DFT results

Y3RhCu3 in C2/m
functional: r2SCAN
ρλ product along the least favorable axis: 28.4 ×10⁻¹⁶ Ω m²

Cu1 Sb3 V2 in P-4m2, tetragonal
functional: r2SCAN
average interband contribution to Im(ε) in the 800–2500 nm range: 20

Nb1 Pt12 Zn3 in P4/mmm, tetragonal
functional: r2SCAN
average interband contribution to Im(ε) in the 800–2500 nm range: 44

As2 Au3 Na2 Rb1 in R-3m, rhombohedral
functional: r2SCAN+rVV10
calculated energy gap: 0.41 eV

Fe1 Ga1 Mn1 in Pnma, orthorhombic
functional: r2SCAN
on-site magnetic moment m_Mn: 3.38 μ_B
on-site magnetic moment m_Fe: 2.63 μ_B
on-site magnetic moment m_Ga: -0.13 μ_B

In2 Pd1 Pt2 Ti3 Zn1 in Amm2, orthorhombic
functional: r2SCAN
ρλ product along the least favorable axis: 271 ×10⁻¹⁶ Ω m²

C₅H₇N₃O₂ in P-1, triclinic
functional: r2SCAN+rVV10
stiffness matrix element C45: 4.9 GPa
stiffness matrix element C46: 1.6 GPa
stiffness matrix element C56: 3.3 GPa

I1 Lu1 Se1 in Pmmn, orthorhombic
functional: r2SCAN+rVV10
stiffness matrix element C44: 12.8 GPa
stiffness matrix element C55: 13.7 GPa
stiffness matrix element C66: 23.1 GPa

CsCeSiS4 in Pnma
functional: HSE06
calculated energy gap: 3.44 eV

Ga2 Se1 Te2 in Cc, monoclinic
functional: r2SCAN+rVV10
mean atoms-in-molecules (AIM) charge on Ga: 0.81 e
mean atoms-in-molecules (AIM) charge on Te: -0.45 e
mean atoms-in-molecules (AIM) charge on Se: -0.73 e

Hf1 Ti1 Zn6 in P4/mmm, tetragonal
functional: r2SCAN
mean atoms-in-molecules (AIM) charge on Hf: 1.37 e
mean atoms-in-molecules (AIM) charge on Ti: 1.24 e
mean atoms-in-molecules (AIM) charge on Zn: -0.43 e

Ni1 Sb3 Zr5 in P6₃/mcm, hexagonal
functional: r2SCAN
mean Bader basin volume V_Bader of Zr: 16.0 Å³
mean Bader basin volume V_Bader of Ni: 18.2 Å³
mean Bader basin volume V_Bader of Sb: 29.2 Å³